DFT results

| Crystal | Space group | Theory | Calculated band gap [eV] |
|---|---|---|---|
| WNbO4 | No. 6 | HISS | 0.00 |